Computed values

freestanding (101)-oriented tetragonal HfO2 (P42/nmc) thin film with a thickness of 2 cation layers, indexed on a 3.6 × 3.6 × 5.2 Å cell, with 4 × (O replaced by 2 F) on each face per 45 Å² cell by r2SCAN+rVV10 (remark: not checked against measurements; the film left that phase as it relaxed, and what it became depends on the search; the phase may yet survive in DFT) => mean F–cation distance for F atoms bonded to 1 cation at the surface 1.88 angstrom, average partial charge (Bader) on surface F attached to 1 cation -0.65 e, mean cation–F bond length for 2-coordinate F at the surface 2.14 angstrom, mean Bader charge qB of μ_2-F at the surface -0.75 e, mean cation–O bond length for 3-coordinate O at the surface 2.08 angstrom, mean Bader charge qB of μ_3-O at the surface -1.28 e
O-site F dopant in amorphous InGaZnO (In/Ga/Zn = 5/1/6), at an O site originally bonded to Zn at 2.02 Å, Zn at 2.03 Å, In at 2.17 Å, In at 2.19 Å, Fermi level at the conduction band minimum, against ½F2 and ½O2 by HSE06 (relaxed in HSE06) (remark: a learned potential made the glass; not checked against measurements; one site in one model) => defect formation energy E^f[X^q] for q = +1 -1.29 eV, defect formation energy E^f[X^q] for q = -1 -0.05 eV
the gas-phase ion-pair formation e⁻ + Zn(tBu)2 → Zn(tBu)⁻ + tBu⁺ + e⁻ by ωB97M-V//ωB97X-D3(BJ) (remark: not checked against measurements) => Eth (thermochemical, 0 K) 8.11 eV
germanium (space group Fd-3m), glide on (111) with slip vector 1/6[11-2], in the glide set, under 2% tensile biaxial strain in the plane by PBEsol on r2SCAN geometries (remark: not checked against measurements) => unstable stacking energy, atoms relaxed only perpendicular to the fault plane 1369 mJ/m², generalized stacking fault energy (GSFE) at the end of the slip path, relaxed only normal to the fault plane 81.0 mJ/m²
Ni (space group Fm-3m), O trapped at a vacancy, ferromagnetic by RPBE (remark: not checked against measurements) => log₁₀(N_vac/N_host) for a trapped O fraction of 0.5 at T = 100 °C -17.6, log₁₀(N_vac/N_host) for a trapped O fraction of 0.5 at T = 400 °C -10.3, log₁₀(N_vac/N_host) for a trapped O fraction of 0.5 at T = 800 °C -6.9
C6* chain scission to 2 CCC* over Si-terminated NbSi2(10-12), chain-C6: a chain of bare carbon atoms by RPBE//rev-vdW-DF2 (remark: the surface itself rearranges) => transition-state energy relative to the adsorbed reactant 1.50 eV
AlCu3 (space group Pmmn), stoichiometric crystal, with the a axis shorter than b by r2SCAN + transition-state theory with r2SCAN vibrations (remark: this method missed its lab check on diffusion in compounds; leaves out a mechanism that could be faster; a lower path may exist) => Arrhenius activation energy of the a-axis net-transport diffusion coefficient (not the tracer one) of Al at 300 °C 2.22 eV, log10 D_Al (cm²/s) at 100 °C, ∥ a, net transport, not tracer -31.4, log10 D_Al (cm²/s) at 300 °C, ∥ a, net transport, not tracer -21.0, log10 D_Al (cm²/s) at 400 °C, ∥ a, net transport, not tracer -18.1, pre-exponential factor of the net-transport (not tracer) diffusion coefficient of Al along a 0.04 cm²/s, activation volume ΔV* of the net-transport diffusion coefficient of Al along a (not the tracer coefficient) 0.89 atomic volumes
ferroelectric t-PbTiO3(001) (P4mm) between (001)-oriented rhodium plates with no voltage across them, 17 cation planes thick, ending in TiO2, fcc Rh strained to fit the film, abrupt single-domain model by TASK on r2SCAN+rVV10 geometries (remark: not checked against measurements; carriers spilled into the film in r2SCAN+rVV10, so barriers and fields reflect a pinned band edge, not the interface) => electric field in the film perpendicular to the interfaces (positive in the polarisation direction) -3.7 MV/cm
interfacial Cl in the Ir(111)/two-layer graphene coincidence supercell, one solute atom per 0.83 nm², matched at 13:16 surface cells, rotated by 13.9°, graphene strained by -0.5% and -0.5% by rev-vdW-DF2 (remark: the same calculation in r2SCAN missed its lab check; an idealized interface, with no sites tried inside the graphene) => effect of solute on work of separation, per solute atom, Rice-Wang (positive = cohesion-enhancing, negative = embrittling), Ir-side fracture surface carrying the solute -1.61 eV
a-InGaZnO4, In atom (bonded to 5 O; 3.29 Å from the defect) at an O vacancy holding one H (charge -1; as H on metal; the missing O was bonded to 1 In, 1 Ga and 1 Zn; nearest metals In at 1.8 Å, Zn at 1.9 Å, Ga at 2.1 Å, In at 2.7 Å and In at 3.5 Å) by r2SCAN (remark: not checked against measurements; a learned potential made the glass; it may ionize in a larger cell; metals trap two of the electrons, and in HSE06 such forms are almost never as stable as charge +1; without the cell's charged background, about 0.2 eV higher per unit of positive charge; with the core hole its sign may differ) => In 1s binding energy shift without final-state effects, relative to the In average in the defect-free film 0.20 eV, initial-state contribution to the In 1s binding energy shift, referenced to the same atom with no defect present 0.16 eV
the reaction MoH(Cp)* → Mo(Cp)* + H* on Si-terminated hexagonal MoSi2(10-11) by rev-vdW-DF2 (remark: this method missed its lab check) => transition-state energy relative to the adsorbed reactant 0.71 eV
amorphous phase of In-Ga-Zn-O with 1:1:2 cation stoichiometry, Ga atom (bonded to 4 O; 3.45 Å from the defect) at an O vacancy holding one H (charge -1; as H on metal; the missing O was bonded to 1 In, 1 Ga and 2 Zn; nearest metals Zn at 2.1 Å, In at 2.3 Å, Zn at 2.3 Å, Ga at 2.5 Å and Ga at 3.4 Å) by LAK on r2SCAN geometries (remark: such values missed their lab check; a learned potential made the glass; metals trap two of the electrons, and in HSE06 such forms are almost never as stable as charge +1; includes a lasting rearrangement of the glass) => C_Q (e²qQ/h) of ⁷¹Ga 28.2 MHz
BaTiO3 (perovskite), (001) film at +1% biaxial strain, space group Amm2 by LDA (remark: not checked against measurements) => ΔE_strain relative to the unstrained structure 5.8 meV per formula unit, average biaxial stress (+ tensile, − compressive) 1.6 GPa
cubic diamond (carbon), fluorine at a substitutional site (FC), charge -1, spin 1, about C3v symmetry, nucleus: C with 4 C at 1.46 to 1.55 Å, 1.46 Å from the atom with the most spin, mean of 3 alike by DD-PBE0 on HSE06 geometries => isotropic ¹³C hyperfine coupling constant -10.5 MHz, ¹³C anisotropic hyperfine parameter b (A∥ = a + 2b) 0.55 MHz, Voronoi spin population of the atom -0.005 electrons
HCl on Al/Ni-terminated NiAl(110) by detailed balance with unit sticking on optB88-vdW//rev-vdW-DF2 (remark: the same calculation in rev-vdW-DF2 missed its lab check on binding energies) => log10 k_des (s⁻¹) at 200 °C 11.2, log10 k_des (s⁻¹) at 300 °C 11.6, log10 k_des (s⁻¹) at 400 °C 11.9
Y3Zn11 (space group Immm), r2SCAN structure, axes a < b < c by PBEsol => (ρ₀λ)_a, constant mean free path 11.2 ×10⁻¹⁶ Ω m², b-axis ρ₀λ figure of merit in the constant-mean-free-path approximation 20.9 ×10⁻¹⁶ Ω m², ρλ along the c axis at constant λ 18.5 ×10⁻¹⁶ Ω m², ρλ (constant λ, from direction-averaged σ) 15.7 ×10⁻¹⁶ Ω m²
adlayer of tmm on Ru(0001), 1.02 nm² cell, tmm: trimethylenemethane by rev-vdW-DF2 => adsorbate formation energy averaged over the layer, 1.0 nm⁻², with chemical potentials set by CH4(g) and H2(g) 2.09 eV, adsorbate formation energy averaged over the layer, 2.0 nm⁻², with chemical potentials set by CH4(g) and H2(g) 2.26 eV, adsorbate formation energy averaged over the layer, 2.9 nm⁻², with chemical potentials set by CH4(g) and H2(g) 2.34 eV, adsorbate formation energy averaged over the layer, 3.9 nm⁻², with chemical potentials set by CH4(g) and H2(g) 2.57 eV
2×1-reconstructed Si(100) with both atoms of each dimer terminated by one H apiece, reaction Si-H* + RuO4 → Si-(RuO4·H)*, 1.18 nm² cell, gas at 10 Pa by transition-state theory on HSE06-D3(BJ)//r2SCAN+rVV10 (remark: r2SCAN+rVV10 missed its lab check on sticking probabilities; a lower path may exist; a lower, reacted state exists; an electron probably moves on adsorption; with estimated vibrations) => log k (base 10, k in s⁻¹) for the surface reaction from the adsorbed state at 250 °C 9.6
amorphous SiO2 with 4.1 OH per nm², reaction O-H* + HfI4 → O-HfI3* + HI at a full inhibitor layer of trimethoxy(propyl)silane (bound by Si(nPr)(OMe)3 + H* → SiC5H13O2* + CH4O; 2.8 per nm²), 1.45 nm² cell, gas at 10 Pa by transition-state theory on rev-vdW-DF2//r2SCAN+rVV10 (remark: not checked against measurements; one patch of a glass that a learned potential made; the slab has a lower form; with estimated vibrations) => Arrhenius activation energy at 250 °C, relative to the adsorbed state 1.93 eV, log k (base 10, k in s⁻¹) for the surface reaction from the adsorbed state at 250 °C -5.6, base-10 logarithm of the reverse rate coefficient in s⁻¹ at 250 °C 12.4, log10 of the fraction of impinging molecules that react at 250 °C -20.1
substitutional Ag impurity at a lattice site 3.8 Å beneath the (100) surface of Ir by rev-vdW-DF2 (remark: the real surface reconstructs, unlike this one) => height h of Ag above the top atoms of the bare surface -3.75 angstrom, displacement Δr of Ag from its nominal lattice site 0.02 angstrom, shortest d(Ag–Ir) 2.77 angstrom, atoms-in-molecules (AIM) charge of silver 0.13 e, maximal displacement magnitude among host atoms 0.05 angstrom
gas-phase reaction SnMe2(NMe2)2 → SnMe2(NMe2) + NMe2 by PBE0-D3(BJ) => initial-state Sn-N bond length for the ligand that is lost 2.043 angstrom, sum of Wiberg-Mayer bond orders to the leaving ligand 0.76, inverse compliance constant of the breaking bond 246 N/m, QTAIM charge of the leaving ligand in the reactant -0.57 e, electronic bond dissociation energy without fragment relaxation 258 kJ mol⁻¹
polar orthorhombic (Pca2_1) Hf0.5Zr0.5O2, Gd on 6.25% of cation sites, Ga on 6.25% of cation sites, compensating O vacancies on 3.12% of O sites, stress-free, one quasi-random Hf14Zr14Gd2Ga2O62 cell by HSE06 (remark: not checked against measurements) => bulk modulus K (VRH) 199 GPa, arithmetic mean of the Voigt and Reuss shear moduli 92 GPa
isolated system of one neutral technetium atom and one neutral tin atom, lowest electronic state found, positive if the Sn end is positive by scalar-relativistic r2SCAN => electric dipole moment μ(r = 0.8 Å) -1.11 D, electric dipole moment μ(r = 0.9 Å) -1.49 D, electric dipole moment μ(r = 1 Å) -1.59 D, electric dipole moment μ(r = 1.1 Å) -1.10 D, electric dipole moment μ(r = 1.2 Å) -0.67 D, electric dipole moment μ(r = 1.3 Å) -0.68 D
gas-phase ion-pair dissociation e⁻ + HfF(NH2) → Hf(NH2)⁺ + F⁻ + e⁻ by CCSD(T)//ωB97X-D3(BJ) (remark: not checked against measurements; the spin-orbit correction may lower a closed shell slightly too much) => Eth (thermochemical, 0 K) 9.90 eV
isolated system of one neutral nickel atom and one neutral zinc atom, lowest electronic state found, relative to the separate atoms by scalar-relativistic Hartree-Fock (remark: not checked against measurements) => two-body interaction energy at 2 Å separation 2.785 eV, two-body interaction energy at 2.2 Å separation 1.623 eV
interstitial F in amorphous In-Ga oxide (In:Ga = 3:1), charge -1, as a fluoride ion, with F bonded to In at 2.13 Å, In at 2.22 Å, Ga at 2.33 Å by r2SCAN (remark: a learned potential made the glass) => highest harmonic LVM wavenumber of the defect in a rigid host 449 cm^-1, net charge on that F (Bader partitioning) -0.80 e
aqueous C5H7O2⁻, singlet; ligand, in any protonation state: acetylacetonate by B3LYP-D4/C-PCM with no outer waters => harmonic frequency of the highest-energy normal mode 3164 cm^-1
the reaction Ti(N(CH3)2)3(Cp)* → Ti(N(CH3)2)3* + (Cp)* on Al-terminated γ-TiAl(110) by harmonic transition-state theory on RPBE//rev-vdW-DF2 (remark: no saddle, and the path may rise further) => base-10 logarithm of the per-site reverse rate constant in s⁻¹ at 300 °C and unit coverages -2.9, log10 of the reactive sticking probability at 300 °C -21.1
WSi2, step along [1-10] on the (110) surface, C11b structure, unreconstructed, one layer high, from the vicinal (3 3 -2) surface with terraces 11.7 Å wide, second lowest-energy edge termination in PBEsol at midway chemical potentials, whose least coordinated atom is Si with 5 neighbours, stoichiometric by PBEsol (remark: such dipoles came out smaller than the few measured ones) => electric dipole moment of one repeat length of step (positive for work function change ΔΦ < 0) -0.226 D
the reaction Si2Cl6* → SiCl2SiCl3* + Cl* on Si-terminated NiSi2(111) by harmonic transition-state theory on optB88-vdW//rev-vdW-DF2 (remark: the same calculation in rev-vdW-DF2 missed its lab check on barriers) => log10(kf/s⁻¹) at 200 °C 5.6, log10(kf/s⁻¹) at 300 °C 6.7, log10(kf/s⁻¹) at 400 °C 7.6, base-10 logarithm of the per-site reverse rate constant in s⁻¹ at 300 °C and unit coverages -2.8, log10 of the reactive sticking probability at 300 °C -5.0
gaseous RhBr(CO)2, name: bromodicarbonylrhodium by ωB97M-V//ωB97X-D3(BJ) => Rh 4d contribution to the orbital from which the electron is removed in vertical ionisation 77 %, Rh 5s contribution to the orbital from which the electron is removed in vertical ionisation 11 %, Br 4p contribution to the orbital from which the electron is removed in vertical ionisation 7 %, root-mean-square (RMS) radius of the orbital from which the electron is removed in vertical ionization 1.3 angstrom
gaseous Mo(CH2CHCH2)(SiH2Cl)CpCl(CO) by ωB97X-D3(BJ) => μ_tot 6.52 D